Simulation summary

[DFT-r2SCAN] ruthenium at the Σ5 (210)[001] symmetric tilt grain boundary in fcc copper, solute at its minimum-energy site, area per solute 0.86 nm²: distance from the Ru solute to the nearest Cu atom = 2.62 Å, Bader partial charge of the Ru impurity atom = -0.15 e, magnetic moment of the Ru solute (Hirshfeld) = 0.71 μB, Voronoi atomic volume of segregated Ru = 13.6 Å^3